{"formula": "Ba₃O₁₂Sn₄Sr", "sg": "P4̄2m", "xc": "PW91", "remark": "doubtful: it includes the strain energy of another functional's geometry", "ΔE_mix vs. I4/mcm SrSnO₃ and I4/mcm BaSnO₃ [meV per atom]": 4.312}